According to r²SCAN+rVV10, S_O near the a-HfO2/monolayer WS2 interface (d = 6.0 Å from interface 1 into a-HfO2, local coordination 3 × Hf) (remark: one site in one model; the same calculation in HSE06 missed its lab check) has a trap energy above the valence band of 1L WS2, +2/0 transition of 0.28 eV.